Formula	Method	Remark	Result
one Se atom on free-standing monolayer 1H-MoS2 with O in place of one S of the upper face	rev-vdW-DF2 on r2SCAN+rVV10 geometries	r2SCAN+rVV10 missed the one such barrier measured; bonds of the sheet break open; new bonds form within the sheet; partly strain, at r2SCAN+rVV10's lattice constant	transition-state energy for permeation relative to the free atom 5.21 eV; saddle-point energy for passage through the sheet, relative to the pristine-sheet adatom 6.86 eV
one S atom on freestanding h-BN monolayer with a 6-atom vacancy cluster (one hexagon)	r2SCAN+rVV10	not checked against measurements; roughly relaxed, and needn't be a minimum or a saddle	energy relative to the free atom held at the neck of the widest channel -1.65 eV
one oxygen atom on suspended defect-free monolayer 1H-WSe2	HSE06-D3(BJ) on r2SCAN+rVV10 geometries	r2SCAN+rVV10 missed the one such barrier measured; the highest hop lies on one face, not in the crossing; partly strain, at r2SCAN+rVV10's lattice constant	transition-state energy for permeation relative to the free atom -0.41 eV; energy at the penetration saddle point, ½ O2 reference 2.27 eV